| Crystal | Symmetry | Theory | ΔHf [eV per atom] |
|---|---|---|---|
| NbW3S8 | P-6m2 | rev-vdW-DF2 | -1.02 |